Simulation summary

alpha-Al2O3 (R-3c), Cl on O's site next to Ge on Al's site, in its lowest form at each charge by HSE06 hybrid DFT (remark: not checked against measurements) => relaxation volume (charge -2, Fermi level at the valence band top) 30.7 Å³, relaxation volume (charge -2, Fermi level at the conduction band bottom) 14.3 Å³, slope of the formation energy with tensile biaxial strain in the (001) plane (charge -2, Fermi level at the valence band top) -998 meV/%, slope of the formation energy with tensile strain under uniaxial stress along [100] (charge -2, Fermi level at the valence band top, minimum over orientations) -385 meV/%, slope of the formation energy with tensile strain under uniaxial stress along [100] (charge -2, Fermi level at the valence band top, maximum over orientations) -301 meV/%
diamond cubic silicon (Fd-3m), defect pair of a substitutional aluminum atom and a chromium interstitial, in its lowest form at each charge by r2SCAN meta-GGA => relaxation volume (charge 0) 11.4 Å³, slope of the formation energy with tensile biaxial strain in the (001) plane (charge 0) -88 meV/%, slope of the formation energy with tensile strain under uniaxial stress along [110] (charge 0, minimum over orientations) -48 meV/%, slope of the formation energy with tensile strain under uniaxial stress along [110] (charge 0, maximum over orientations) -34 meV/%